Within r²SCAN+rVV10, a surface O atom (bonded to 2 Zr, and to Al of the adsorbate; 0.2 Å below the adsorbate-free surface's top heavy atom) beside the adsorbed product of the step O-H* + AlCl3 → O-AlCl2* + HCl on hydroxylated monoclinic ZrO2(001), with 7.5 bridging OH per nm² (coverage 0.93 per nm²) (remark: the product may have lower forms) is found to have a min. O-Zr bond distance of 2.05 Å, an O-Zr bond length (max) of 2.16 Å and a substrate–adsorbate bond distance d(O–Al) of 1.82 Å.

Cl impurity at the hcp Ru (112̄3)[11̄00] symmetric tilt GB (1.21 solute atoms per nm²) was studied in r²SCAN (remark: this method missed its lab check), where its minimum segregation energy over all sites, relative to the most stable bulk Ru site (negative if bound) equals -2.21 eV.

Within r²SCAN with HSE06 band edges, a W-on-Zn substitution in ordered inverse spinel SnZn₂O₄ in P4₁22, no. 91 (on the 4a site with 6 O neighbours at a mean 2.13 Å) (remark: a lower state may be missing; spin-orbit coupling matters here, and is left out; less sure for a partly filled d or f shell; an unsure finite-size correction; the host's gap may be too narrow) is found to have an ε(3+/4+) − Ev of 1.32 eV, an Ec − ε(3+/4+) of 1.95 eV, an ε(2+/3+) − Ev of 2.23 eV and an Ec − ε(2+/3+) of 1.04 eV.

Al on Si's site next to Al on Si's site in Si2N2O in Cmc21 (charge -1, spin 1/2, about C1 symmetry, nucleus: O with 1 Si at 1.59 Å and 1 Al at 1.70 Å, 2.81 Å from the atom with the most spin) was studied in HSE, where its ¹⁷O principal hyperfine coupling constant (smallest in magnitude) equals -7.68 MHz, its ¹⁷O principal hyperfine coupling constant (middle by magnitude) equals -7.83 MHz, its principal component of A(¹⁷O) with the largest absolute value equals -15.6 MHz and its core-polarisation term of the isotropic ¹⁷O HFCC equals 1.83 MHz.

An O atom (bonded to 3 In; to 4 In without the defect; 2.77 Å from the defect) at interstitial H (charge -1; as a hydroxyl; nearest metals In at 2.5 Å, In at 2.7 Å, In at 2.8 Å, In at 2.9 Å and In at 2.9 Å) in In₂O₃ (amorphous) was studied in LAK on r²SCAN geometries (remark: such values missed their lab check; a learned potential made the glass; it may ionize in a larger cell; metals trap two of the electrons, and in HSE06 such forms are almost never as stable as charge +1; includes a lasting rearrangement of the glass), where its ¹⁷O C_Q equals 4.77 MHz.

The complex formed by a Sb-on-Sn substitution and a Zn-on-Sn substitution in rutile SnO₂ in P4₂/mnm, no. 136 (charge 0, spin 1/2, about Cs symmetry) was studied in PBEsol on HSE06 geometries, where its total spin population on the O atoms equals 1.03 electrons, its total spin population on the Sb atoms equals 0.00 electrons, its total spin population on the Sn atoms equals -0.03 electrons and its total spin population on the Zn atoms equals 0.00 electrons.

Zr at the coincidence boundary between Ru (0001) and WC-prototype TaN (0001) terminated by Ta (one solute atom per 1.01 nm², matched at 16:13 surface cells, rotated by 13.9°, TaN strained by 2.2% and 2.2%) was studied in GGA-PBEsol (remark: not checked against measurements; an idealized interface, with no sites tried inside the TaN), where its lowest segregation energy, referenced to a substitutional site in bulk Ru (negative values favour segregation) equals -0.35 eV.

Within PBEsol ΔSCF on r²SCAN+rVV10 geometries, an F atom (bonded to Al of the surface; the higher in binding energy of 2 such) of reacted hexafluorobutadiene (split into 3 × F (on Al) and C4F3 (on Al and N)) on clean (101̄0)-oriented AlN surface (coverage 1.08 per nm²) (remark: its lab check passed, but had no case like this; other products may be lower) is found to have a binding energy Eb of the fluorine 1s level with respect to the vacuum level of the surface without adsorbates (calibrated to one measured line) of 689.28 eV.